Simulation summary

With RPBE, we obtain for an O dangling bond (backed by two Hf) near the interface of amorphous HfO2 on monolayer WSe2 (1.5 Å into the amorphous HfO2 from interface 1, total charge 0, reaction: O-H + H′2 → O-H′ + HH′) (remark: one path at one site in one model; not checked against measurements) a forward barrier of 3.51 eV, a reverse barrier of 3.46 eV and a reaction energy (final less initial state) of 0.05 eV.
Calculations on an ordered monolayer of the alcohol C18H38O (R-OH → RO* + ½ H2, R = octadecyl) on adsorbate-free W(110) surface (areal density 4.04 nm⁻², 2-molecule supercell) with rev-vdW-DF2 (remark: this kind of calculation missed its lab check) yield a monolayer thickness (from the uncoated surface's top atom to the molecules', not counting H) of 17.9 Å.